First-principles data

Within PBE+D3(BJ), TaPtSe<sub>4</sub> in No. 12 is found to have a mean density of states in a window of roughly ±0.2 eV centred on E<sub>F</sub> of 0.550 states/eV per atom.
Within PBEsol, Sr<sub>6</sub>SnGeO<sub>2</sub> in No. 44 is found to have a lattice constant a of 7.144 Å, a length of lattice vector b of 10.10 Å, a lattice parameter c of 7.164 Å, a theoretical density of 4.814 g/cm³ and a mean nearest-neighbour (NN) spacing of 2.691 Å.